Simulation summary

| formula | symmetry | case | functional | remark | result |
|---|---|---|---|---|---|
| pristine TiN(100) | - | reaction [C4H9S]* + W(CO)6 → [C4H9S]W(CO)5* + CO at a full inhibitor layer of butanethiol (bound by BuSH → C4H9S* + ½ H2; 5.6 per nm²), A = 1.78 nm², P = 10 Pa | transition-state theory on optB88-vdW//r2SCAN+rVV10 | not checked against measurements; from a constrained structure, not a true saddle; its electronic state is in doubt; the final products' energy is unknown; the reference layer relaxed to a lower form; with estimated vibrations | log10 of the site-normalised net rate (s⁻¹) at 150 °C, parallel reactions not considered -59.6; log10 of the site-normalised net rate (s⁻¹) at 250 °C, parallel reactions not considered -48.6; log10 of the site-normalised net rate (s⁻¹) at 350 °C, parallel reactions not considered -41.1 |
| InGaZnO₄ (amorphous) | - | In atom (bonded to 5 O and 1 H; to 6 O without the defect; 1.98 Å from the defect) at an O vacancy holding one H (charge -1; as H on metal; the missing O was bonded to 2 In, 1 Ga and 1 Zn; nearest metals In at 2.1 Å, Ga at 2.1 Å, Zn at 2.2 Å, In at 2.3 Å and Zn at 3.3 Å) | LAK on r2SCAN geometries | such values missed their lab check, which had only other elements; a learned potential made the glass; it may ionize in a larger cell; metals trap two of the electrons, and in HSE06 such forms are almost never as stable as charge +1 | ¹¹⁵In NMR quadrupolar coupling parameter C_Q 138 MHz |
| Sn-substituted Hf₀.₅Zr₀.₅O₂ with the tetragonal P42/nmc structure and an Sn cation fraction of 12.5% | - | stress-free, Hf₁₄Zr₁₄Sn₄O₆₄ SQS supercell, one configuration | HSE06 on r2SCAN+rVV10 geometries | not checked against measurements | calculated bandgap energy (counting any defect levels) 5.54 eV |
| loss of Br⁻ from RhBr(CO)₂ on gas-phase electron attachment to leave neutral Rh(CO)₂ | - | - | ωB97M-V//ωB97X-D3(BJ) | not checked against measurements | thermodynamic energy threshold E_thr at 0 K -0.14 eV |
| gallium-doped wurtzite Al₀.₇₅Sc₀.₂₅N (16.7% of cation sites) | - | film orientation (0001), biaxial strain 0%, one Al₂₈Sc₁₂Ga₈N₄₈ SQS, switching path: uniform, via layered hexagonal | r2SCAN meta-GGA | the same calculation in r2SCAN+rVV10 missed its lab check; real films switch at far lower fields | intrinsic switching field from the maximum slope of the energy path, forward 28.7 MV/cm; intrinsic coercive field from max. dE/dP along the path, backward switching 28.5 MV/cm |
| clean Ru(0001) vs. amorphous Al₂O₃ with 7.2 OH/nm² | - | initial uptake of isopropoxodimethylaluminium after the inhibitor acetic acid (100 Pa; a layer with a one-molecule gap in each cell wherever it stays), precursor gas at 10 Pa | transition-state theory on rev-vdW-DF2//r2SCAN+rVV10 (no better than guessing on published processes) | this method missed its lab check on sticking probabilities; first steps on ideal surfaces, not a film's selectivity; one patch of a glass that a learned potential made; the limits are for a further step that takes 1 s or no time; the slab has a lower form; this approach missed its lab check on selectivity; uptake on Al2O3 may be too low; uptake on Ru(0001) may be too low | lower limit of log10 of the uptake-rate ratio Ru(0001)/Al₂O₃ at 350 °C 3.5; upper limit of the common logarithm of the uptake rate on Ru(0001) divided by that on Al₂O₃, 350 °C 5.4 |
| amorphous Ga-Zn oxide (Ga:Zn = 1:5) | - | O atom (neighbours Zn at 1.91 Å (which has 3 O), Zn at 1.98 Å (4 O), Zn at 1.99 Å (4 O), Zn at 2.05 Å (4 O); 2.8 Å from the defect) at an O vacancy (charge +1; the missing O was bonded to 1 Ga and 2 Zn; nearest metals Ga at 1.7 Å, Zn at 1.9 Å, Zn at 2.0 Å, Ga at 3.1 Å and Zn at 3.2 Å) | r2SCAN meta-GGA | not checked against measurements; a learned potential made the glass; this form is never the stable one in HSE06 | isotropic ¹⁷O hyperfine constant a_iso -31.2 MHz; smallest-magnitude ¹⁷O A-tensor principal component -19.8 MHz; ¹⁷O HFC tensor principal value of intermediate magnitude -19.9 MHz; ¹⁷O hyperfine principal value (largest in magnitude) -53.9 MHz |
| SiO₂/GaN (polar faces) | - | N atom (bonded to 4 Ga at 1.92 to 1.99 Å; 2.4 Å from the defect's centre; 6.0 Å into the GaN from the interface at the N face (000-1) of GaN) at interstitial H (charge -1; 4.6 Å into the GaN from the interface at the N face (000-1) of GaN) in a stack | PBEsol ΔSCF on HSE06 geometries | atoms' shifts narrowly missed their lab check; one small model of the interface | N 1s core-level shift (CLS) referenced to the same atom in the defect-free cell -0.50 eV; N 1s core-level shift in the initial-state approximation, with respect to the same atom in the absence of the defect -0.46 eV; final-state contribution to the N 1s core-level shift relative to the same atom without the defect -0.04 eV |
| hexagonal boron nitride | - | substitutional Y on the B site | r2SCAN+rVV10 | - | nearest-neighbor Y-N distance (charge state +1) 2.10 Å; off-center displacement of Y (charge state +1) 1.25 Å; nearest-neighbor Y-N distance (charge state 0) 2.08 Å; off-center displacement of Y (charge state 0) 1.07 Å; nearest-neighbor Y-N distance (charge state -1) 2.11 Å; off-center displacement of Y (charge state -1) 1.16 Å |
| SiMe3F adsorbed on fluorinated α-Al2O3(0001), with 15.3 bridging F per nm² | - | molecularly adsorbed at 0.73 per nm² | ωB97M-V//r2SCAN+rVV10 | not checked against measurements | adsorption energy (negative if bound) -0.35 eV |
| a-SiO₂ with 4.1 surface OH sites per nm² | - | etch step (*O)3SiF + CF4(g) → (*O)2SiF2 + *OCF3 (CF4 breaking the Si-O back bond), at the silicon atom that originally has one 1.56 Å Si-F bond and 1.61, 1.62 and 1.63 Å Si-O bonds, losing the 1.63 Å bond, 1.45 nm² per cell | transition-state theory on RPBE//r2SCAN+rVV10 | r2SCAN+rVV10 missed its lab check on barriers; one patch of a glass that a learned potential made; one site of one small amorphous model; the surface is metastable, as it has a lower form | log10 of the reaction rate per free site in s⁻¹ from the gas phase at 1 Torr and 25 °C -54.9; log10 of the reaction rate per free site in s⁻¹ from the gas phase at 1 Torr and 250 °C -30.4; log10 of the reaction rate per free site in s⁻¹ from the gas phase at 1 Torr and 600 °C -17.1 |
| the gas-phase dissociative electron attachment e⁻ + allyl → C2H3⁻ + CH2 | - | parent molecule: allyl radical | r2SCAN-D4//ωB97X-D3(BJ) | not checked against measurements | thermodynamic energy threshold E_thr at 0 K 4.69 eV |
| single-layer MoS₂ stacked on polar single-layer Al₂Se₃ with the α-In₂Se₃ structure | - | 2×2 on √3×√3 R30°, polar layer lattice-matched by strain and polarized toward MoS₂, contact on its tetrahedral side | r2SCAN+rVV10 | not checked against measurements | calculated bandgap energy 0.36 eV |
| MoN | Pnma | Si migration by the vacancy mechanism, on Mo's site, paired with a vacancy of Mo, axes b < c < a | RPBE on r2SCAN geometries | not checked against measurements; the perfect host can distort, which makes this less sure; a structure wasn't relaxed in its final electronic state; activation energies built on it missed their lab check | diffusion barrier along [010] 3.12 eV; upper bound on the 3D migration barrier 3.33 eV; highest saddle-point energy for solute jumps, relative to the most stable solute–vacancy pair 3.12 eV |
| amorphous oxide with a metal composition of In:Ga:Zn = 2:1:1 | - | Zn atom (bonded to 4 O; 2.53 Å from the defect) at interstitial H (charge -1; as H on metal; nearest metals Ga at 1.8 Å, In at 2.0 Å, Zn at 2.5 Å, In at 3.1 Å and Ga at 3.2 Å) | HSE06 on r2SCAN geometries | such values missed their lab check; a learned potential made the glass; usually not the lowest form at this charge | nuclear quadrupole coupling constant C_Q of ⁶⁷Zn 34.2 MHz |
| the aqueous cleavage of the Ge-Si bond of Ge(SiH3)(OH)2-SiH3 (a cluster model of SiGe) by HF2⁻ | - | 2 further explicit waters, etchant at 1 mol/L, associative path | LC-ωPBE-D3(BJ)/SMD//B3LYP-D4 | this method missed its lab check | G(reactant complex) − G(separated reactants) at 25 °C 18.4 kJ mol⁻¹; ΔG(separated reactants → TS1) for Ge-F formation with 3 H transfers at 25 °C 59.5 kJ mol⁻¹; G(adduct intermediate) − G(separated reactants) at 25 °C 42.6 kJ mol⁻¹; ΔG(separated reactants → TS2) for Ge–Si bond cleavage with 2 transfers of H at 25 °C 149.5 kJ mol⁻¹; Gibbs free energy of the product complex relative to the separated reactants at 25 °C -19.2 kJ mol⁻¹ |
| reaction MoI₄(g) + e⁻ → MoI₃⁻(g) + I(g) | - | - | PBE0-D3(BJ)//ωB97X-D3(BJ) | not checked against measurements | thermodynamic energy threshold E_thr at 0 K -0.60 eV |
| gaseous IrMe | - | name: methyliridium | ωB97M-V//ωB97X-D3(BJ) | - | Ir 6s component of the MO emptied upon vertical ionization 58 %; Ir 5d component of the MO emptied upon vertical ionization 34 %; C 2p component of the MO emptied upon vertical ionization 8 %; r.m.s. radius of the orbital that loses an electron on vertical ionisation 1.6 Å |
| substitutional Sb at the Mo site 4.1 Å below the Si-terminated Mo₃Si(110) surface | - | - | r2SCAN+rVV10 on rescaled rev-vdW-DF2 geometries | the same calculation in rev-vdW-DF2 missed its lab check on pure metals | ΔE for host + SbH₃(g) → host with Sb in place of one Mo + 3/2 H₂(g) + Mo(s) 1.81 eV |
| HfO₂(001) (monoclinic, aminated, 3.8 bridging NH₂ + 3.8 bridging OH per nm²) | - | C atom (in C3H9Si; bonded to 3 H and Si; one of 3 alike) of reacted SiMe3Cl (split into C3H9Si (on N) and Cl (on Hf)), adsorbed at a surface density of 0.95 × 10¹⁴ per cm² | r2SCAN on r2SCAN+rVV10 geometries | the surface is metastable, as it has a lower form; other products may be lower | net Bader charge of the carbon atom in the ground state -0.77 e; q_Bader(C) with the core hole (hole charge included) -1.36 e; gain in QTAIM electron population of the adsorbate due to the core hole (exaggerates the charge transfer) 0.11; initial-state ΔBE(C 1s) range across like atoms (max − min) 0.07 eV |
| Al(CH₃)₂ClF(ads) → Al(CH₃)₂F(ads) + Cl(ads) on RhAl(110) with mixed Al/Rh termination | - | - | rev-vdW-DF2 | this method puts whole depositions too far uphill | ΔE_rxn (species adsorbed separately) -0.38 eV |
| C2H4 adsorbed on Ir(111), with a quarter layer of O in fcc hollows (2×2) | - | coverage 0.98 per nm², intact | rev-vdW-DF2 | not checked against measurements | adsorption energy (negative if bound) -1.20 eV |
| fluorite-type nickel disilicide | - | substitutional Pt on the Ni site | RPBE | not checked against measurements | elastic dipole P, with P_ij = P δ_ij (positive for expansion of the host) 8.0 eV |
| 2×1-reconstructed Si(001) with all other surface sites terminated by H | - | reaction GeH3Cl(g) → GeH3* + Cl* (dissociative adsorption) at the two atoms of one dimer (bare Si and bare Si), calculated in a cell of 2.36 square nanometers | HSE06-D3(BJ)//r2SCAN+rVV10 | its k-points omit Γ, so the gap may be too wide | calculated E_gap (thin slab, incl. surface states, before reaction) 1.56 eV; highest occupied orbital energy E_HOMO of the unreacted slab (vacuum level at zero) -5.34 eV; lowest unoccupied energy level of the starting slab with respect to vacuum -3.78 eV; calculated E_LUMO − E_HOMO of the thin slab in the TS configuration (surface states counted) 2.03 eV; calculated thin-slab band gap including surface states with the products adsorbed 2.40 eV |
| wurtzite ZnO | P63mc | Cu on Zn's site next to interstitial H, in its lowest form at each charge | HSE06 hybrid DFT | it may have changed its form; not checked against measurements | E_form(ε_biax = -2%) − E_form(ε_biax = 0), (001) plane, q = 0 109 meV |
| bare (0001)-oriented ruthenium surface | - | surface Ru atom (bonded to 9 Ru, and to O and C of the adsorbate; level with the adsorbate-free surface's top heavy atom; one of 3 alike) beside intact adsorbed tricarbonyl(1,3-cyclohexadiene)ruthenium, adsorbed at a surface density of 0.99 × 10¹⁴ per cm² | RPBE ΔSCF on r2SCAN+rVV10 geometries | its lab check passed, but had no case like this; at best metastable, as a reacted form is lower | Ru 3d5/2 BE (vs. E_F, one-point calibration to experiment) 279.94 eV; E_B(Ru 3d5/2) − E_B(substrate Ru 3d5/2) -0.06 eV |
| homogeneous gas reaction in which RhCl₃ oxidatively adds H₂ to afford RhH₂Cl₃ | - | - | ωB97M-V on a saddle from the learned potential OrbMol-v2 | not checked against measurements; DFT didn't confirm this saddle; a ground state's spin is unsure; a far lower saddle may exist | relative electronic energy of the singlet TS for step 1 of 2 (separated reactants taken as zero) -2.7 kJ mol⁻¹ |
| second intermediate in the aqueous oxidation of the In-P bond of In(OH)2(H2O)-PH2 (a cluster model of InP) by HO2⁻ | - | 3 further explicit waters, etchant at 1 mol/L, multistep oxidation; at this point: with the bond whole and a new group other than water on the metal after the oxidant has split | B3LYP-D4/C-PCM | - | d(In–P) for the bond to the leaving group 2.580 Å |
| amorphous oxide with a metal composition of In:Ga:Zn = 2:1:2 | - | O atom (bonded to 3 In and 1 Zn; 3.20 Å from the defect) at interstitial H (charge -1; as H on metal; nearest metals Ga at 1.7 Å, In at 1.9 Å, In at 3.0 Å, Ga at 3.0 Å and In at 3.2 Å) | r2SCAN meta-GGA | not checked against measurements; a learned potential made the glass; usually not the lowest form at this charge; without the cell's charged background, about 0.2 eV higher per unit of positive charge; with the core hole its sign may differ | initial-state chemical shift of the O 1s binding energy from its mean in the defect-free film 0.10 eV; O 1s binding energy shift without final-state effects, relative to the same atom in the absence of the defect -0.02 eV |
| bare W(110) | - | reaction Mo(PhEt)2 → C16H19Mo* + H* (by C-H scission; Mo(PhEt)2 = bis(ethylbenzene)molybdenum) at a full inhibitor layer of (dimethylamino)trimethylsilane (bound by SiMe3(NMe2) → SiC5H14N* + ½ H2; 2.0 per nm²), less one molecule per cell,, 1.48 nm² cell, gas at 10 Pa | transition-state theory on r2SCAN+rVV10 | not checked against measurements; a structure isn't fully relaxed; with estimated vibrations | log10 of the site-normalised net rate (s⁻¹) at 150 °C, parallel reactions not considered 4.2; log10 of the site-normalised net rate (s⁻¹) at 250 °C, parallel reactions not considered 4.1; log10 of the site-normalised net rate (s⁻¹) at 350 °C, parallel reactions not considered 4.1 |
| amorphous oxide with a metal composition of In:Ga:Zn = 4:2:3 | - | O atom (bonded to 3 In and 1 Zn; 3.77 Å from the defect) at an O vacancy (charge 0; the missing O was bonded to 4 In; nearest metals In at 2.2 Å, In at 2.2 Å, In at 2.4 Å, In at 2.4 Å and In at 3.1 Å) | r2SCAN meta-GGA | not checked against measurements; a learned potential made the glass; with the core hole its sign may differ | initial-state chemical shift of the O 1s binding energy from its mean in the defect-free film -0.58 eV; O 1s binding energy shift without final-state effects, relative to the same atom in the absence of the defect -0.04 eV |
| Sc_i in amorphous SiO₂ | - | defect charge +1, ensemble average over cells | r2SCAN meta-GGA | a learned potential made the glass | Bader charge of Sc at the highest-energy point of the migration path 1.96 e; total spin magnetic moment at the top of the migration barrier 0 Bohr magnetons; distance from Sc to its nearest atom at the transition state of migration 1.77 Å; glass strain energy at the top of the migration barrier 8.25 eV |